Calculations on Al2SeS (space group R3m) with SevenNet-l3i5+D3(BJ) (machine-learned potential) yield a volume per atom of 22.7 Å^3/atom.

With LDA, we obtain for Al3 As2 Sb1 (space group P3m1) (+0.5% isotropic strain within the (0001) plane) a direction-averaged hole mass m_h (harmonic mean) of 0.278 m₀, an energy relative to the unstrained structure of 0.509 meV atom⁻¹ and a mean biaxial stress (tension positive) of 0.728 GPa.

Calculations on Al1 Bi2 In1 (space group Pmmm) (+1.8% shear deformation between [001] and [100]) with PBE yield a mean nearest-neighbour distance of 3.086 Å, a minimum first-shell coordination distance d_min of In of 3.086 Å and a first-shell In bond distance (max.) of 3.389 Å.

With PBEsol, we obtain for GaAlO3 (space group Cm) (-4.5% biaxial strain in the (001) plane) an energy relative to the unstrained structure of 40.09 meV atom⁻¹ and a mean biaxial stress (tension positive) of -12.02 GPa.

With MACE-MPA-0 (machine-learned potential), we obtain for Co3NiSi8 (space group Pm-3m) an enthalpy of formation of -0.47 eV atom⁻¹.

Calculations on Ge3 I8 Sn1 (space group P-6m2) with HSE06@PBE yield a calculated band gap E_g of 1.71 eV.

With PBE, we obtain for Mo1 Ta1 (space group Pm-3m) (+1% isotropic strain within the (111) plane) (remark: without LO-TO splitting) a highest optical phonon frequency at Γ of 221 cm^-1.

Calculations on Ga4 S1 Se1 Te2 (space group P3m1) (uniaxial [11-20] strain of -0.8%) with PBE+D3(BJ) (remark: doubtful: the gap is so narrow that the bands may be crossed or inverted) yield a calculated band gap E_g of 0.03 eV.

Calculations on Ge1 O4 Ti1 (space group Cmmm) with GW (G0W0 from PBE) yield a calculated band gap E_g of 2.74 eV.

Calculations on B2 LuIr (space group Pm-3m) (+1% biaxial strain in the (001) plane, other dimensions held) with WC (remark: doubtful) yield a D(E) averaged from about 0.2 eV below to about 0.2 eV above E_F of 0.232 states/eV per atom and a mean carrier speed at the Fermi energy of 2.360 10⁵ m/s.

Calculations on BaFe2P2 (space group I4/mmm) with rev-vdW-DF2 yield a D(E) averaged from about 0.2 eV below to about 0.2 eV above E_F of 0.520 states/eV per atom.

With r2SCAN, we obtain for TaMoCN (space group P-6) a volume per atom of 11.3 Å^3/atom.

Calculations on Al2 As3 Ga4 P3 (space group P1) (uniaxial [010] strain of -1%) with HSEsol yield a calculated band gap E_g of 1.89 eV.

Calculations on C1 Ge4 Nb1 Si4 (space group R3m) with rev-vdW-DF2 yield a theoretical density of 4.333 g/cm^3, a mean nearest-neighbour distance of 2.269 Å, an a of 3.800 Å, a c lattice constant of 46.68 Å and an average Nb-site bond length (first coordination sphere) of 1.984 Å.

With PBE, we obtain for GeHf3C3Sn (space group P3m1) a calculated band gap E_g of 0.00 eV.

With LDA, we obtain for C1 Ge1 Si2 (space group Pmn21) (-2.25% isotropic strain within the (001) plane) a D(E) averaged from about 0.2 eV below to about 0.2 eV above E_F of 0.137 states/eV per atom.